First-principles data

Calculations on V₁₅TlF₄₈ in No. 2 with r²SCAN+U (remark: the magnetic order is undecided) yield a largest atomic moment of 1.56 μB, a magnetisation of 0.43 T and a lead of parallel spins over the best other order of 1 meV per magnetic atom.
With r²SCAN, we obtain for Pd₄BaSi₄ in No. 87 a calculated band gap of 0.00 eV.
With r²SCAN+rVV10, we obtain for Sc₄Si₃Te in No. 63 a density of 4.10 g/cm³, an energy above competing phases of 17 meV/atom, a cohesive energy of 5.22 eV/atom and a states at Fermi level of 0.48 per eV per atom.
Calculations on ScAlTeS2 in C2/m with HSE06+D3 yield a calculated least direct gap of 2.88 eV and a density of 3.66 g/cm³.
Calculations on FeIrAl2 in I4/mmm with r²SCAN yield a largest atomic moment of 2.13 μB, a magnetisation of 0.00 T, a size of the spin polarisation at Fermi level of 0.00 % and a lead of parallel spins over the best other order of -107 meV per magnetic atom.
With r²SCAN, we obtain for CaY12Zr2MoO24 in P-1 a density of 5.00 g/cm³, an energy above competing phases of 96 meV/atom and a cohesive energy of 7.05 eV/atom.
With HSE06, we obtain for Rh2PdIn2S2 in C2/m a density of 7.95 g/cm³ and an energy above competing phases of 32 meV/atom.
With r²SCAN, we obtain for germanium monoarsenide in No. 12 a shear modulus of 12 GPa and a Young's modulus of 31 GPa.
With the study of doping limits (r²SCAN+rVV10, against HSE06's band edges), we obtain for Mg4SnGe11Se24 in P312 a p-type doping limit above the valence-band top of 0.64 eV and a n-type doping limit below the conduction-band bottom of -0.40 eV.
Calculations on Al₂SrTe₄ in No. 70 with r²SCAN+rVV10 yield a magnetic moment of 0.00 μB/atom.
With r²SCAN, we obtain for Sr₂Ba₂NaSiS₄ in No. 82 a bulk modulus of 39 GPa.
Calculations on ScY₃O₆ in No. 73 with r²SCAN yield a density of 4.78 g/cm³, an energy above competing phases of 32 meV/atom and a cohesive energy of 7.18 eV/atom.
Calculations on Fe2CoB in Pnma with r²SCAN yield a largest atomic moment of 2.45 μB, a magnetisation of 1.87 T, a size of the spin polarisation at Fermi level of 47 % and a lead of parallel spins over the best other order of 146 meV per magnetic atom.
Calculations on the (001) surface of La9Pt26B10 in I4mm with r²SCAN yield a surface energy of 1.25 J/m2.
With r²SCAN, we obtain for the (0 0 1) surface of Ni₇FeN in No. 51 a surface energy of 0.61 J/m2.
Calculations on NiIn3 in I4/mmm with r²SCAN yield a formation energy of -0.13 eV/atom.